DFT results

At the GW (G0W0@r2SCAN) level, Mg4BiSbN6 (Cm, monoclinic) shows a calculated energy band gap of 2.1 eV.